First-principles data

| formula | case | method | mean density of states in a window of roughly ±0.4 eV centred on EF [states/eV per atom] |
|---|---|---|---|
| NbSe5 | I substituting for Se (next to 1 Nb and 2 Se) in a sheet, 1 in 30 | r²SCAN | 0.205 |